Computed values

- AuCu2Al in #47: MACE-MPA-0 (machine-learned potential) Hill shear modulus 33.02 GPa, E_VRH 90.96 GPa, ν_VRH 0.378, longitudinal wave velocity of the polycrystalline aggregate 4.029 km/s, transverse sound velocity v_t of the polycrystalline aggregate 1.787 km/s, θ_D from elastic constants 248.6 K
- CaCd3Si in #129: PET-MAD-S 1.6 (machine-learned potential) Hill shear modulus 18.58 GPa, E_VRH 49.87 GPa, elastic stiffness constant C11 75.52 GPa, elastic stiffness constant C12 39.69 GPa, elastic stiffness constant C13 36.25 GPa, elastic stiffness constant C33 101.1 GPa
- Ga2AlInO6 in #146: SevenNet-l3i5 (machine-learned potential) Hill shear modulus 84.81 GPa, E_VRH 221.1 GPa, max. Γ phonon freq. (computed cell) 653.0 1/cm, formation energy referenced to the R-3 phases of GaAlO3 and GaInO3 30.44 meV/atom, ν_VRH 0.304, longitudinal wave velocity of the polycrystalline aggregate 7.066 km/s
- diamond cubic Si: PBE Hill shear modulus 63.63 GPa, E_VRH 154.3 GPa, elastic stiffness constant C11 154.8 GPa, elastic stiffness constant C12 56.74 GPa, elastic stiffness constant C44 75.76 GPa, ν_VRH 0.212 [experiment: shear modulus 66.2 GPa, Young's modulus 165 GPa (bulk), C11 165.8 GPa (diamond cubic, single crystal, 298 K, p-type, 410 ohm cm), C12 65.23 GPa (diamond cubic, single crystal), C44 80 GPa (single crystal, 300 K), Poisson's ratio 0.28 (298 K)]
- Hf3C2N in #71: SevenNet-0 (machine-learned potential) Hill shear modulus 136.0 GPa, E_VRH 345.5 GPa, ν_VRH 0.271, longitudinal wave velocity of the polycrystalline aggregate 5.781 km/s, transverse sound velocity v_t of the polycrystalline aggregate 3.242 km/s, θ_D from elastic constants 465.8 K
- NaScPd2 in #123: PET-OMAD-S (machine-learned potential) Hill shear modulus 21.67 GPa, E_VRH 56.60 GPa, elastic stiffness constant C11 67.60 GPa, elastic stiffness constant C12 47.58 GPa, elastic stiffness constant C13 36.47 GPa, elastic stiffness constant C33 63.71 GPa
- Cu2InAlO4 in #164: PBEsol Hill shear modulus 49.79 GPa, E_VRH 135.0 GPa, elastic stiffness constant C11 211.9 GPa, elastic stiffness constant C12 94.83 GPa, elastic stiffness constant C13 107.5 GPa
- β-Sn3N4 in P63/m: r2SCAN Hill shear modulus 38.35 GPa, E_VRH 104.5 GPa, elastic stiffness constant C11 165.5 GPa, elastic stiffness constant C12 113.2 GPa, elastic stiffness constant C13 78.10 GPa, elastic stiffness constant C33 274.4 GPa [experiment: Sn3N4 (γ, spinel, Fd-3m): shear modulus 64 GPa (nanoindentation)]
- Sn2GeSi7C2 in Cm: PET-OMat-S (machine-learned potential) Hill shear modulus 45.76 GPa, E_VRH 116.4 GPa, max. Γ phonon freq. (computed cell) 650.5 1/cm, ν_VRH 0.272, longitudinal wave velocity of the polycrystalline aggregate 6.112 km/s, transverse sound velocity v_t of the polycrystalline aggregate 3.420 km/s
- Zn4TeSe2O in #111: MACE-MPA-0 (machine-learned potential) Hill shear modulus 19.26 GPa, E_VRH 52.31 GPa, max. Γ phonon freq. (computed cell) 363.9 1/cm, formation energy referenced to the P-43m phases of Zn4TeSe3 and Zn4TeO3 44.47 meV/atom, ν_VRH 0.358, longitudinal wave velocity of the polycrystalline aggregate 3.976 km/s
- Ag9In2Sn in #164: MACE-MPA-0 (machine-learned potential) Hill shear modulus 17.78 GPa, E_VRH 49.09 GPa, elastic stiffness constant C11 97.36 GPa, elastic stiffness constant C12 56.54 GPa, elastic stiffness constant C13 51.46 GPa, elastic stiffness constant C33 102.5 GPa
- Sr4H4Br3Cl in I4mm: PET-OMat-S (machine-learned potential) Hill shear modulus 18.75 GPa, E_VRH 46.57 GPa, max. Γ phonon freq. (computed cell) 942.0 1/cm, formation energy referenced to the P4/nmm phases of SrHBr and SrHCl 4.092 meV/atom, ν_VRH 0.242, longitudinal wave velocity of the polycrystalline aggregate 3.716 km/s
- rock-salt CaTe in #225: PBEsol Hill shear modulus 25.37 GPa, E_VRH 62.99 GPa, elastic stiffness constant C11 94.09 GPa, elastic stiffness constant C12 13.86 GPa, elastic stiffness constant C44 18.51 GPa, ν_VRH 0.241
- Pt6CoNiSi8 in #8: PET-OMat-S (machine-learned potential) Hill shear modulus 68.60 GPa, E_VRH 182.1 GPa, max. Γ phonon freq. (computed cell) 430.4 1/cm, formation energy referenced to the Cmc21 phases of Pt3NiSi4 and Pt3CoSi4 -0.146 meV/atom
- Ti2CuAl in #47: EAM (force field) (remark: doubtful: it relaxed to a cell whose proportions differ from the given one's by over 8%) Hill shear modulus 33.41 GPa, E_VRH 90.33 GPa, ν_VRH 0.352, longitudinal wave velocity of the polycrystalline aggregate 5.510 km/s, transverse sound velocity v_t of the polycrystalline aggregate 2.634 km/s, θ_D from elastic constants 349.6 K
- MgCdIn4O8 in #216: r2SCAN Hill shear modulus 54.70 GPa, E_VRH 146.0 GPa, max. Γ phonon freq. (computed cell) 627.2 1/cm, formation energy referenced to the Fd-3m phases of CdIn2O4 and MgIn2O4 9.443 meV/atom, ν_VRH 0.335, longitudinal wave velocity of the polycrystalline aggregate 5.853 km/s
- WMo2S2Se4 in #8: PET-OMAD-S+D3(BJ) (machine-learned potential) Hill shear modulus 47.47 GPa, E_VRH 117.3 GPa, ν_VRH 0.235
- Ga2Al3P2As3 in #44: PET-OMat-S+D3(BJ) (machine-learned potential) Hill shear modulus 42.82 GPa, E_VRH 108.1 GPa, ν_VRH 0.263, Vickers hardness (empirical model) 6.466 GPa, longitudinal wave velocity of the polycrystalline aggregate 5.861 km/s, transverse sound velocity v_t of the polycrystalline aggregate 3.325 km/s
- LuYO3 in #10: SevenNet-l3i5 (machine-learned potential) Hill shear modulus 39.98 GPa, E_VRH 109.9 GPa, max. Γ phonon freq. (computed cell) 588.1 1/cm, ν_VRH 0.374, longitudinal wave velocity of the polycrystalline aggregate 5.058 km/s, transverse sound velocity v_t of the polycrystalline aggregate 2.269 km/s
- In2AlP2As in P3m1: PET-OMAD-S+D3(BJ) (machine-learned potential) Hill shear modulus 30.34 GPa, E_VRH 79.63 GPa, elastic stiffness constant C11 116.1 GPa, elastic stiffness constant C12 49.92 GPa, elastic stiffness constant C13 43.00 GPa, elastic stiffness constant C33 132.7 GPa
- In2Al3Ga3N2As6 in #5: PET-OMAD-S (machine-learned potential) Hill shear modulus 38.80 GPa, E_VRH 99.52 GPa, max. Γ phonon freq. (computed cell) 626.7 1/cm, formation energy referenced to the Pmm2 phases of InGa3NAs3 and InAl3NAs3 1.832 meV/atom
- HfZrTi2NbN5 in #44: MACE-MPA-0 (machine-learned potential) Hill shear modulus 119.4 GPa, E_VRH 310.9 GPa, max. Γ phonon freq. (computed cell) 543.0 1/cm, formation energy referenced to the Imm2 phases of HfTi3NbN5 and HfZr3NbN5 19.75 meV/atom, ν_VRH 0.302, longitudinal wave velocity of the polycrystalline aggregate 7.241 km/s
- MgZn4O5 in Imm2: SevenNet-0 (machine-learned potential) Hill shear modulus 38.75 GPa, E_VRH 105.4 GPa, ν_VRH 0.361
- WV3O8 in Pmm2: PET-OMat-S (machine-learned potential) Hill shear modulus 29.30 GPa, E_VRH 80.29 GPa, ν_VRH 0.370
- MgCdSn2O6 in R3: SevenNet-l3i5 (machine-learned potential) Hill shear modulus 54.87 GPa, E_VRH 144.6 GPa, elastic stiffness constant C11 250.4 GPa, elastic stiffness constant C12 121.2 GPa, elastic stiffness constant C13 75.26 GPa, elastic stiffness constant C33 176.4 GPa
- Hf3ZrO8 in P21: SevenNet-l3i5 (machine-learned potential) Hill shear modulus 94.43 GPa, E_VRH 247.0 GPa, max. Γ phonon freq. (computed cell) 765.0 1/cm, formation energy referenced to the Pbca phases of HfO2 and ZrO2 1.443 meV/atom, ν_VRH 0.308, longitudinal wave velocity of the polycrystalline aggregate 6.208 km/s
- FeCo2Pt3 in #12: EAM (force field) Hill shear modulus 62.54 GPa, E_VRH 171.9 GPa, ν_VRH 0.374, longitudinal wave velocity of the polycrystalline aggregate 4.366 km/s, transverse sound velocity v_t of the polycrystalline aggregate 1.956 km/s, θ_D from elastic constants 280.5 K
- Zr4C3N in Pm-3m: PET-OMAD-S (machine-learned potential) Hill shear modulus 153.7 GPa, E_VRH 374.4 GPa, formation energy referenced to the Fm-3m phases of ZrN and ZrC -52.70 meV/atom
- InGaScAlO6 in Cm: MACE-MPA-0+D3(BJ) (machine-learned potential) Hill shear modulus 39.02 GPa, E_VRH 106.3 GPa, max. Γ phonon freq. (computed cell) 701.5 1/cm, formation energy referenced to the Cm phases of InGaAl2O6 and InGaSc2O6 59.54 meV/atom, ν_VRH 0.362, longitudinal wave velocity of the polycrystalline aggregate 6.038 km/s
- TiTaC in R3m: PET-OMat-S (machine-learned potential) Hill shear modulus 48.80 GPa, E_VRH 133.8 GPa, elastic stiffness constant C11 314.6 GPa, elastic stiffness constant C12 107.3 GPa, elastic stiffness constant C13 108.5 GPa, elastic stiffness constant C33 279.1 GPa
- ordered Hf0.5Zr0.5N in #59: PET-OMAD-S (machine-learned potential) Hill shear modulus 148.3 GPa, E_VRH 367.6 GPa
- Au4Al5Ga3 in P-43m: SevenNet-l3i5 (machine-learned potential) Hill shear modulus 12.18 GPa, E_VRH 34.91 GPa, max. Γ phonon freq. (computed cell) 221.0 1/cm, formation energy referenced to the Fm-3m phases of AuGa2 and AuAl2 0.978 meV/atom, ν_VRH 0.433, longitudinal wave velocity of the polycrystalline aggregate 3.543 km/s